Q: What does SevenNet-l3i5 (machine-learned potential) give for SmOF(0001) (R3̄m, No. 166) (slab thickness = 6.4 Å)?
A: The E_surf is 0.93 J m⁻².

Task: estimate the DFT-PBEsol result for TiTa4W5 (P4/mmm).
Answer: ΔEf -0.06 eV per atom

Task: estimate the TM result for ordered InTa₀.₅Nb₀.₅O₄ (P2, No. 3) (remark: doubtful).
Answer: harmonic mean of the directional hole effective masses 2.004 m0

Task: estimate the vdW-DF2 result for a substitutional selenium impurity at the phosphorus site in Sc₈P₃S₄O (R3̄m, No. 166) (1/6 substitution).
Answer: density of states within about 0.4 eV of the Fermi energy 0.469 states/eV per atom